Calculated properties

r2SCAN meta-GGA gives Fe₄GaRu₈Si₃ in R3̄m a Bader partial charge averaged over Fe sites of 0.67 e, a Bader partial charge averaged over Ru sites of -0.59 e, a Bader partial charge averaged over Ga sites of 0.44 e and a Bader partial charge averaged over Si sites of 0.53 e.